We ran DFT (PBEsol) on RuGe in Pnma and found that its bulk modulus is 210 GPa.

We ran DFT-LDA on Sr2HfSnS6 in #99 and found that its density of states within about 0.2 eV of the Fermi level is 0.130 states/eV per atom.

When Cu2HgSnSSe3 in #38 is calculated with DFT (PBEsol), the density of states within about 0.4 eV of the Fermi level is 0.317 states/eV per atom and the energy relative to the Cm order is 44.71 meV/atom.

When Fe2CoMn3 in P2/m (-1% biaxial strain in the (010) plane) is calculated with HSE06 hybrid DFT, the theoretical band gap is 0.00 eV.